DFT results

RPBE on r2SCAN+rVV10 geometries run on (0001)-oriented wurtzite-type AlN between Ru(0001) electrodes at zero bias, 8 cation planes thick, hcp Ru strained to fit the film, abrupt single-domain model, with 1 N added for each outermost cation at its top interface, at the top electrode (remark: the same calculation in r2SCAN+rVV10 missed its lab check; includes any change in the interface's bonding) finished: Φ_n(P away from electrode) − Φ_n(P toward electrode) = 0.06 eV